- monoclinic Sc2BaSi3O10 (P2_1/m), Sc_Ba: r²SCAN with HSE06 band edges number of unpaired spins in charge state +1 0.00, number of unpaired spins in charge state 0 1, number of unpaired spins in charge state -2 1, number of unpaired spins in charge state -3 0.00
- rhombohedral germanium telluride, Ru_i: r²SCAN+rVV10 with HSE06 band edges number of unpaired spins in charge state +1 1, number of unpaired spins in charge state -1 1, number of unpaired spins in charge state -2 0.00